First-principles data

4H-carborundum, magnesium dopant on a silicon site adjacent to antisite carbon on the silicon sublattice (Mg_Si–C_Si), both on k sites of Si, spin moment 1 μB in charge state -1 and 0 μB in charge state -2
functional: DD-r2SCAN
remark: such values missed their lab check
emission width at 0 K (electron capture at charge -1): 0.46 eV
emission width at 0 K (hole capture at charge -2): 0.41 eV

monoclinic hafnium(IV) oxide [#14], oxygen vacancy adjacent to an yttrium dopant on a hafnium site (V_O–Y_Hf), O site with 3 Hf ligands, mean bond length 2.08 Å, net spin moment 1 μB when the charge is 0 and 0 μB when it is -1
functional: DFT (r2SCAN)
remark: the host also self-traps holes; such values missed their lab check
emission width at 0 K (hole capture at charge -1): 0.47 eV

wurtzite aluminium nitride [#186], sodium dopant on an aluminum site (Na_Al), spin state with total moment 1 μB for defect charge -1 and 0 μB for defect charge -2
functional: DD-r2SCAN
remark: such values missed their lab check
emission width at 0 K (electron capture at charge -1): 0.60 eV
emission width at 0 K (hole capture at charge -2): 0.52 eV

elemental silicon-I, interstitial chromium adjacent to a substitutional gold dopant (Cr_i–Au_Si), spin state with total moment 2 μB for defect charge +1 and 3 μB for defect charge 0
functional: hybrid DFT (HSE06)
remark: may be a broken-symmetry spin state; such values missed their lab check
emission width at 0 K (electron capture at charge +1): 0.11 eV
emission width at 0 K (hole capture at charge 0): 0.11 eV

ordered Hf0.5Zr0.5O2 [#7], iron dopant on a hafnium site (Fe_Hf), spin state with total moment 5 μB for defect charge +1 and 6 μB for defect charge 0
functional: hybrid DFT (HSE06)
remark: the same atoms are lower as another defect; the spin is unsure; such values missed their lab check
emission width at 0 K (electron capture at charge +1): 0.60 eV

β-trisilicon tetranitride, interstitial hydrogen adjacent to a germanium dopant on a silicon site (H_i–Ge_Si), total spin moment of 1 μB in the -2 charge state and 0 μB in the -3 charge state, with a metastable structure in the -2 charge state
functional: HISS
remark: it has rearranged away from the named sites; one charge is never the lowest (negative U); the pair isn't bound at some charges; such values missed their lab check
emission width at 0 K (hole capture at charge -3): 0.56 eV

monoclinic zirconium(IV) oxide, arsenic dopant on a zirconium site (As_Zr), spin state with total moment 1 μB for defect charge 0 and 0 μB for defect charge -1
functional: HISS
remark: one charge is never the lowest (negative U); the host also self-traps holes; such values missed their lab check
emission width at 0 K (hole capture at charge -1): 0.48 eV